tetragonal CdRb2Br4 (#139) by HSE06 => average volume per atom 37.7 Å^3/atom